DFT results

SOGGA run on ruthenium monoboride (space group P63/mmc) finished: DOS within ~0.2 eV of EF = 0.243 states/eV per atom, average electron speed at the Fermi level = 6.982 10⁵ m/s, relative energy vs. the P-6m2 polymorph = 79.00 meV/atom
DFT-LDA run on BaIr2Cu (space group R3m), -3.6% biaxial strain in the (0001) plane, other dimensions held finished: DOS within ~0.2 eV of EF = 0.974 states/eV per atom, average electron speed at the Fermi level = 2.722 10⁵ m/s
WC run on orthorhombic copper germanium selenide, (010) biaxial strain, ε∥ = +1%, ε⊥ = 0 finished: DOS within ~0.2 eV of EF = 0.174 states/eV per atom
DFT-LDA run on platinum indium phosphide (Pt5InP) (space group P4/mmm), fixed Pt5AlP cell finished: DOS within ~0.2 eV of EF = 0.162 states/eV per atom
HISS run on Ti2CSi (space group P63/mmc), +0.5% biaxial strain in the (0001) plane (remark: doubtful) finished: DOS within ~0.2 eV of EF = 0.273 states/eV per atom
HSE06+D3(BJ) run on ordered Ta3Te1.5S0.5 (space group Amm2) (remark: doubtful) finished: DOS within ~0.2 eV of EF = 0.481 states/eV per atom
DFT-LDA run on magnesium scandium zirconium oxide (MgSc2ZrO) (space group P4/mmm) finished: DOS within ~0.2 eV of EF = 0.561 states/eV per atom, GH = 70.22 GPa, Young's modulus (Voigt–Reuss–Hill average) = 174.2 GPa, elastic stiffness c11 = 188.9 GPa, elastic stiffness c12 = 68.07 GPa, elastic stiffness c13 = 67.13 GPa
r²SCAN+rVV10 run on CrNi3Zn2 intermetallic (space group P4/mmm), fixed MoNi3Zn2 cell finished: DOS within ~0.2 eV of EF = 0.716 states/eV per atom
r²SCAN+SOC run on BaSrPtI (space group P21/m) finished: DOS within ~0.2 eV of EF = 0.406 states/eV per atom
optB86b-vdW run on FeCo2PdN (space group P4/mmm) finished: DOS within ~0.2 eV of EF = 0.946 states/eV per atom, degree of spin polarisation around EF = -60.96 %, maximum local spin moment = 2.646 μB
HSEsol run on YPt2Al intermetallic (space group R-3m) finished: DOS within ~0.2 eV of EF = 0.432 states/eV per atom, average electron speed at the Fermi level = 6.664 10⁵ m/s
DFT (PBEsol) run on Sn3Ge2Si (space group P3m1) finished: DOS within ~0.2 eV of EF = 0.025 states/eV per atom, GH = 33.43 GPa, Young's modulus (Voigt–Reuss–Hill average) = 83.52 GPa, elastic stiffness c11 = 105.2 GPa, elastic stiffness c12 = 33.53 GPa, elastic stiffness c13 = 27.79 GPa
v2-sregTM run on moncheite (platinum ditelluride), -2.4% biaxial strain parallel to (0001) finished: DOS within ~0.2 eV of EF = 0.346 states/eV per atom, average electron speed at the Fermi level = 4.456 10⁵ m/s
LDA (VWN) run on Hf2Mo intermetallic (space group I4/mmm), fixed Nb2Mo cell finished: DOS within ~0.2 eV of EF = 1.352 states/eV per atom, average electron speed at the Fermi level = 3.667 10⁵ m/s
MS-B86bl run on TiMnTe4 (space group P-3m1) finished: DOS within ~0.2 eV of EF = 0.496 states/eV per atom, degree of spin polarisation around EF = 45.64 %, maximum local spin moment = 3.366 μB
rSCAN run on TiAg2 intermetallic (space group P6/mmm) finished: DOS within ~0.2 eV of EF = 0.807 states/eV per atom, average electron speed at the Fermi level = 3.983 10⁵ m/s
WC run on Ru2Ni (space group I4/mmm) finished: DOS within ~0.2 eV of EF = 1.221 states/eV per atom, average electron speed at the Fermi level = 3.718 10⁵ m/s
DFT-LDA run on SrCaPt2Zn intermetallic (space group Imm2) finished: DOS within ~0.2 eV of EF = 0.419 states/eV per atom
DFT (PBEsol) run on Nb4Ru3Al intermetallic (space group P4/mmm) finished: DOS within ~0.2 eV of EF = 1.071 states/eV per atom, GH = 60.19 GPa, Young's modulus (Voigt–Reuss–Hill average) = 164.0 GPa, elastic stiffness c11 = 300.8 GPa, elastic stiffness c12 = 126.1 GPa, elastic stiffness c13 = 167.2 GPa
r2SCAN meta-GGA run on W8Hg intermetallic (space group I4/mmm), ε_[001] = +1.2%, uniaxial finished: DOS within ~0.2 eV of EF = 0.696 states/eV per atom, strain energy = 2.343 meV/atom, σ_uniaxial (tensile > 0) = 3.814 GPa
DFT-LDA run on MnCuF6 (space group R-3) (remark: not the ground state; doubtful: the cell isn't fully relaxed) finished: DOS within ~0.2 eV of EF = 0.702 states/eV per atom, degree of spin polarisation around EF = -35.45 %, maximum local spin moment = 2.554 μB
DFT-LDA run on Ca2La4Ge2ON (space group I4/mmm) finished: DOS within ~0.2 eV of EF = 0.668 states/eV per atom
r²SCAN-L run on ZrNbAlC (space group P-6m2) finished: DOS within ~0.2 eV of EF = 0.380 states/eV per atom
DFT-LDA run on W2Mo4RuIr intermetallic (space group Pmmm) finished: DOS within ~0.2 eV of EF = 1.118 states/eV per atom